Simulation summary

According to r²SCAN, a (112̄0) slab of IrCu₃Al₆ intermetallic [P3m1] (film thickness 4.1 Å) has a work function of 4.71 eV.
At the r²SCAN level, a (001) slab of ordered Mg₂In₂.₅Ga₀.₅ (thickness t ≈ 14 Å (ordered-cell indices), Al substitution at the outermost In sites) shows a work function of 3.85 eV.
According to optPBE-vdW, a (010) slab of CuSn₂As₃ (copper tin arsenide) [Cc] (film thickness 6.2 Å) (remark: doubtful) has a work function of 4.88 eV.
At the r²SCAN level, the (110) surface of Y3AlN [Cmcm] (6.8 Å film) shows a work function of 2.53 eV.
At the LDA level, a two-dimensional (2D) nanosheet of Ni₂AsSe₂ [P6₃/mmc] (1-layer-thick film) shows a work function of 5.32 eV.
According to HSE06, Cl on the S site (site 3 of 3) in a sheet of ordered PtS₁.₅Se₀.₅ (substituted fraction x = 1/18) (remark: doubtful) has a work function of 4.90 eV.
At the r²SCAN level, a Sc₃GeTe₂(010) slab [Fddd] (film thickness 8.5 Å) shows a work function of 3.54 eV.
According to r2SCAN+SOC, the (100) surface of ThZn4 [I4/mmm] (4.2 Å film) has a work function of 4.20 eV.
At the r2SCAN+D3(BJ) level, a (101) slab of CuGaAl intermetallic [P4/nmm] (film thickness 9.9 Å) shows a work function of 4.28 eV.
At the PBEsol level, the (10-10) surface of LaIrSn [P-62m] (19.3 Å film) shows a work function of 2.91 eV.
At the PBEsol level, a (101̄0) slab of Ti₂NiAl₃ intermetallic (thickness t ≈ 9 Å (ordered-cell indices), Pt substitution at the outermost Al sites) shows a work function of 4.27 eV.
According to PBEsol, a cubic SmH₂(110) slab (film thickness 9.6 Å) has a work function of 2.24 eV.